DFT results

We ran r2SCAN+rVV10 on MnN2H4 [#137] and found that its site magnetic moment (max.) is 3.95 Bohr magnetons, its spontaneous magnetization is 0.00 T and its E(lowest non-FM order) − E(FM) is -112 meV per magnetic atom.